DFT results

N8 V1 W7 in P3m1, No. 156; SevenNet-0 (machine-learned potential); energy of formation: -0.4 eV per atom